DFT results

Calculations on AuSbS (C2/m) with r2SCAN meta-GGA yield an average distance from the S site to its 4 nearest neighbors of 2.615 Å.